Formula, Symmetry, Case, Functional, Result
Ba₂SiTeS₃, "Cc, no. 9", -, PET-OMat-S (machine-learned potential), bulk modulus K 28 GPa
BaMoF6, R-3m, "(11-20) surface, 11.2 Å film", HISS, net magnetic moment μ 0.25 μB per atom